Computed values

Compound  Case  Functional  Maximum Cl-Ti-N angle [°]
gaseous TiCl3(hmds)  name: (bis(trimethylsilyl)amido)trichlorotitanium  ωB97X-D3(BJ)  112